triiron silicide (Fm3̄m, cubic), element: Fe by DFT-r2SCAN → range of ⁵⁷Fe Mössbauer isomer shifts across sites 0.11 mm/s, ⁵⁷Fe Mössbauer quadrupole splitting ΔE_Q 0.00 mm/s